Crystal; Symmetry; Functional; Remark; Result
BaCaGe; Pnma; G0W0 with the Wannier-Mott model (from r2SCAN); with the binding by the Wannier-Mott model; "calculated optical band gap (G0W0-BSE) 0.74 eV; lowest direct exciton energy (G0W0+BSE) 0.74 eV"
Ge1 In1 Se3; No. 148; G0W0 with the Wannier-Mott model (from r2SCAN); estimated for the indirect exciton, with the direct one at 1.93 eV, and with the binding by the Wannier-Mott model; calculated optical band gap (G0W0-BSE) 1.56 eV
La2 S1 Te2; No. 62; G0W0 with the Wannier-Mott model (from r2SCAN); with the binding by the Wannier-Mott model; "calculated optical band gap (G0W0-BSE) 0.90 eV; lowest direct exciton energy (G0W0+BSE) 0.90 eV"
C18H14O2N4; No. 15; G0W0 with the Bethe-Salpeter equation (from r2SCAN); -; "calculated optical band gap (G0W0-BSE) 3.73 eV; lowest direct exciton energy (G0W0+BSE) 3.74 eV; calculated excitonic binding energy entering the optical bandgap 1.44 eV; binding energy of the lowest-lying singlet exciton with one-shot GW energies 1.44 eV"